Task: estimate the r2SCAN result for V migration by the interstitial mechanism in W2N (I41/amd).
Answer: net Bader charge of the V atom in the transition state 0.68 e, m_V at the TS 0 μB, saddle-point relaxation volume 19.1 Å³, nearest vanadium-nitrogen distance at the transition state 1.97 Å and nearest vanadium-tungsten distance at the transition state 2.13 Å

Task: estimate the r2SCAN result for a vanadium-on-silicon substitution in TaSi2 (P6_222, no. 180).
Answer: net Bader charge of vanadium 0.72 e, local magnetic moment on V 0 μB, Ω_rel 3.2 Å³, shortest vanadium-silicon distance 2.58 Å and shortest vanadium-tantalum distance 2.63 Å

Q: What does r2SCAN give for vanadium diffusion via vacancies in HfN (Fm-3m, no. 225) (on the Hf sublattice, in a pair with one Hf vacancy)?
A: The Q_Bader(V), lowest-energy state is 1.42 e, the magnetic moment of V in the lowest-energy state is 2.00 μB, the ground-state relaxation volume is -6.1 Å³ and the minimum V-N distance in the ground state is 2.19 Å.

Task: estimate the r2SCAN result for vanadium diffusion via vacancies in RuAl (Pm-3m, no. 221) (on the Al sublattice, in a pair with one Al vacancy) (remark: in the lowest pair an atom of Ru has filled the Al vacancy and left its own site empty).
Answer: Q_Bader(V), lowest-energy state 1.22 e, magnetic moment of V in the lowest-energy state 0.01 μB, ground-state relaxation volume -0.7 Å³, minimum V-Ru distance in the ground state 2.52 Å and minimum V-Al distance in the ground state 2.93 Å

Task: estimate the r2SCAN result for V on Ti's site in Ti2AlC (P63/mmc).
Answer: net Bader charge of vanadium 1.12 e, local magnetic moment on V 0 μB, Ω_rel -4.4 Å³ and shortest vanadium-carbon distance 2.03 Å